* Ca2Co2CP2 (space group C2/m): DFT (r2SCAN) ρλ figure of merit along the worst transport axis 62.1 ×10⁻¹⁶ Ω m²
* La3Rh7P4 (space group C2/m, monoclinic): DFT (r2SCAN) ρλ figure of merit along the worst transport axis 26.4 ×10⁻¹⁶ Ω m²
* Y2NiPd (space group P21/m): DFT (r2SCAN) ρλ figure of merit along the worst transport axis 22.3 ×10⁻¹⁶ Ω m²
* LaW2B6 (space group Immm, orthorhombic): DFT (r2SCAN) ρλ figure of merit along the worst transport axis 15.7 ×10⁻¹⁶ Ω m²
* ScCrRh4Ga2 (space group P4/mmm, tetragonal): DFT (r2SCAN) ρλ figure of merit along the worst transport axis 41.8 ×10⁻¹⁶ Ω m²
* Fr2Cr3Se6 (space group C2/m, monoclinic): r2SCAN+rVV10 ρλ figure of merit along the worst transport axis 271 ×10⁻¹⁶ Ω m², current spin polarization 45 %
* ZrPd5 (space group Cmmm): DFT (r2SCAN) ρλ figure of merit along the worst transport axis 21.7 ×10⁻¹⁶ Ω m²
* ScRuRhGa (space group Pmmm, orthorhombic): DFT (r2SCAN) ρλ figure of merit along the worst transport axis 12.7 ×10⁻¹⁶ Ω m²